hydroxylated TiO₂ (anatase) (001), 4.7 terminal OH/nm^2, reaction O-H* + GaMe3 → O-GaMe2* + CH4 (first ligand exchange), surface cell area 1.28 nm²
functional: HSE06-D3(BJ)//r2SCAN+rVV10
remark: not checked against measurements
ΔE_ads before reaction (negative if bound): -1.01 eV
energy of the separated products relative to the separated reactants: -1.58 eV
reaction energy for the lowest-energy site found, between separated reactants and separated products: -2.11 eV
E_rxn with the gaseous product still adsorbed, relative to the separated reactants: -1.78 eV
desorption energy of the gaseous product: 0.20 eV

carbon [No. 227], copper interstitial defect, q = -2, 1 unpaired spin
functional: PBEsol
remark: from a small supercell, whose images affect the defect strongly
nearest-neighbor Cu–C distance: 1.72 angstrom
bond-stretching force constant k between Cu and its nearest C neighbor: 25.5 eV/Å²
Cu–C distance (2nd to 3rd nearest C atoms): 1.77 angstrom
bond-stretching force constant between copper and each of its 2nd to 3rd closest carbon atoms: 22.5 eV/Å²
4th shortest Cu–C interatomic distance: 1.79 angstrom
Cu–C stretching force constant for the 4th nearest C atom: 18.4 eV/Å²

adsorbed SiHCl₃ on dmap-precovered (1.9 nm⁻²) Ni/Si-terminated NiSi(111), 1.54 nm² cell, dmap: 1-dimethylamino-2-propoxide
functional: rev-vdW-DF2
remark: this method missed its lab check on clean surfaces; the layer has a lower arrangement that the search missed
ΔE_ads (negative for stable adsorption): -0.39 eV

amorphous indium-gallium oxide (2:1 In:Ga), O atom (bonded to 3 In; 2.91 Å from the defect) at two interstitial H from a split H2 (charge 0; as one H on metal and a hydroxyl; the metals nearest to either H are In at 1.7 Å, Ga at 2.5 Å, In at 2.7 Å, In at 2.8 Å and In at 3.0 Å)
functional: HSE06 on r2SCAN geometries
remark: such values missed their lab check; a learned potential made the glass
¹⁷O C_Q: 5.30 MHz

surface reaction cyclo[C(CH₂CH₃)(O)CHCHCHCH](ads) → cyclo[C(CH₂CH₃)(O)CHCCHCH](ads) + H(ads) on Ir(100)
functional: harmonic transition-state theory on optB88-vdW//rev-vdW-DF2
remark: the same calculation in rev-vdW-DF2 missed its lab check on barriers
log10(k_f/s⁻¹) at 200 °C: 4.4
log10(k_f/s⁻¹) at 300 °C: 5.9
log10(k_f/s⁻¹) at 400 °C: 7.1
log10 k_b (s⁻¹ per site, unit coverages) at 300 °C: 8.0

initially adsorbate-free β-Si₃N₄(0001) surface in a rearranged configuration, carrying adsorbed Cl at 4.0/nm², surface unit cell of 1.50 nm²
functional: r2SCAN+rVV10
remark: a rebuilt layer, which a real surface needn't reach
N_broken (back bonds, per cell): 13

amorphous InGaZnO₄ generated with a cooling rate of 3 K/ps, Zn atom (bonded to 4 O; 3.70 Å from the defect) at an O vacancy (charge +2; the missing O was bonded to 2 In, 1 Ga and 1 Zn; nearest metals Zn at 2.3 Å, Ga at 2.3 Å, In at 2.4 Å, In at 2.4 Å and Zn at 3.7 Å)
functional: r²SCAN
remark: not checked against measurements; a learned potential made the glass; without the cell's charged background, about 0.2 eV higher per unit of positive charge; with the core hole its sign may differ
Zn 1s BE shift (initial state only) vs. mean Zn BE of the defect-free film: 0.12 eV
change in the atom's initial-state Zn 1s binding energy on introducing the defect: 0.04 eV

heavily Zn-doped γ-InSe (R3m), [Zn] = 1.1×10²¹ cm⁻³ (6.25% of In sites), bulk, supercell with neutral dopants, site next to 3 Se and 1 In in the lower (−z) half-layer, fixed undoped r2SCAN+rVV10 lattice, Wyckoff site symmetry 3m, spin-orbit coupling omitted
functional: r2SCAN on r2SCAN+rVV10 geometries
remark: the same calculation in HSE06 missed its lab check; another form is close in energy, and other methods may prefer it
rigid-band blue shift of the absorption edge of the undoped host at the same hole density: 0.889 eV
rigid-band m*_opt of the dopant-free host at matched hole concentration: 0.668 m_e
unscreened free-carrier plasma energy from rigid emptying of the undoped host's valence bands to the same hole concentration: 1.48 eV

aminated (001) surface of monoclinic HfO₂ with 3.8 bridging NH₂ and 3.8 bridging OH groups per nm², W atom (in F5W; bonded to 5 F, and to N and O of the surface) of reacted WF6 (split into F5H2NW (with NH2 from the slab, on Hf and O) and F (on Hf)), at a coverage of 0.95/nm²
functional: r2SCAN+rVV10
remark: the surface is metastable, as it has a lower form; other products may be lower
shortest W-F bond distance: 1.85 angstrom
length of the longest tungsten–fluorine bond: 2.10 angstrom
adsorbate–surface W–N bond length: 1.94 angstrom
adsorbate–surface W–O bond length: 1.99 angstrom
perpendicular height above the outermost heavy atom of the adsorbate-free substrate: 1.7 angstrom

SiH(NMe2)3 adsorbed on Si0.5Ge0.5(100)-(2×1), with one Cl on each dimer atom, molecular adsorption, coverage 0.82 nm⁻²
functional: r2SCAN+rVV10
remark: the gap nearly closes, so it's sensitive to the cell and method; one random arrangement of the alloy
surface deformation energy: 0.00 eV
adsorbate deformation energy: 0.01 eV
interaction energy of the deformed adsorbate and surface: -0.51 eV
nonlocal dispersion contribution to the adsorption energy: -0.38 eV

twofold-coordinated N with a dangling bond (bonded to two Si) near the Si₂N₂O/Si(001) interface, 0.9 Å into the amorphous Si2N2O from interface 1, total charge +1, reaction: N-H → bare N + H in a nearby bond
functional: HISS + transition-state theory with a kT/h prefactor
remark: one path at one site in one model; the atom ends bonded to another, not bare; an end point may not be fully relaxed; not checked against measurements
log10 k_−1 (k_−1 in s⁻¹, reverse step, ZPE-corrected) at 125 °C: 4.5
log10 k_−1 (k_−1 in s⁻¹, reverse step, ZPE-corrected) at 400 °C: 8.2

wurtzite GaN [P63mc], Al on Ga's site next to interstitial N, charge +2, C1 symmetry, atom: the defect's N, with 1 N and 1 Al as neighbours
functional: r²SCAN
on-site force constant along the stiffest axis (all other atoms fixed): 99.1 eV/Å²
middle eigenvalue of the on-site force-constant matrix with all other atoms held fixed: 4.04 eV/Å²
on-site force constant along the softest direction (all other atoms fixed): 2.20 eV/Å²

the transition state of the gas-phase ligand exchange MoCp2Cl2 + AlH3 → MoHCpCl2 + AlH2Cp, triplet path, step 2 of 2
functional: ωB97X-D3(BJ)
magnitude of the imaginary vibrational frequency: 199 1/cm
length of the additional Mo-Al bond between the two reactants: 2.85 angstrom
Mo-Al Mayer bond order (extra bond between the reactants): 0.38
length of the additional Mo-H bond between the two reactants: 2.63 angstrom
Mo-H Mayer bond order (extra bond between the reactants): 0.14
total Hirshfeld charge of the reactant 1 fragment: 0.10 e

SrTiO₃ (perovskite, 8 f.u. cell, 4 Ba in place of Sr), one quasi-random cell, (111) film clamped to the lattice of SrRuO3, space group Cc, pseudocubic axes a ≤ b ≤ c
functional: PBEsol
remark: the same calculation in r2SCAN+rVV10 missed its lab check; for one orientation of the dopants; the cell is polar, so this may be a frozen ferroelectric's response; r2SCAN+rVV10 missed a lab check of how strain shifts anatase's soft mode; omits the quantum motion that keeps real SrTiO3 non-polar
soft-mode frequency along the a axis: 136 1/cm
soft-mode frequency along the b axis: 136 1/cm
soft-mode wavenumber along c: 97 1/cm
soft-mode dielectric strength normalised to the sum over all polar phonons (E ∥ a): 0.30
soft-mode share of the b-axis lattice permittivity: 0.30
Δε_soft/ε_ion along c: 0.21

Ca and Nb co-doped wurtzite GaN (8.33% and 4.17% of cation sites, respectively), fully relaxed, single Ga₄₂Ca₄Nb₂N₄₈ SQS
functional: r2SCAN+rVV10
mean in-plane Born effective charge of N (plane normal to c): -2.69 e
Z*_33(N), mean, with axis 3 along c: -2.82 e

β-gallium sesquioxide, tin-for-gallium substitution next to a calcium-for-gallium substitution, charge +1, spin 1/2, on the Ga site with 6 O at a mean 2.00 Å and the Ga site with 6 O at a mean 2.00 Å, about C1 symmetry, nucleus: Ga with 6 O at 1.94 to 2.08 Å, 4.38 Å from the atom with the most spin
functional: DD-PBE0 on HSE06 geometries
remark: the isotropic part lacks core polarization
isotropic hf interaction constant a of ⁶⁹Ga: -9.12 MHz
⁶⁹Ga anisotropic hyperfine parameter b (A∥ = a + 2b): 0.77 MHz